First-principles data

When LaC2 (Fm-3m) is calculated with LDA, the D(E) averaged from about 0.2 eV below to about 0.2 eV above EF is 0.892 states/eV per atom and the avg. Fermi velocity vF is 5.061 10⁵ m/s.
We ran rev-vdW-DF2 on ZrSnSe2Te2 (P-3m1) and found that its D(E) averaged from about 0.2 eV below to about 0.2 eV above EF is 0.213 states/eV per atom.
We ran vdW-DF3-opt2 on ordered Zr0.5Ti0.5Se2 (P2/m) (uniaxial strain ∥ [010]: -2%) and found that its D(E) averaged from about 0.2 eV below to about 0.2 eV above EF is 0.226 states/eV per atom, its strain-induced change in total energy is 3.116 meV atom⁻¹ and its uniaxial tensile stress (negative in compression) is -2.092 GPa.
We ran r2SCAN on FePt4Ni4 (I4/mmm) and found that its D(E) averaged from about 0.2 eV below to about 0.2 eV above EF is 0.620 states/eV per atom, its electron spin polarization in an energy window around EF is -47.82 % and its largest atomic spin magnetic moment is 3.286 μ_B.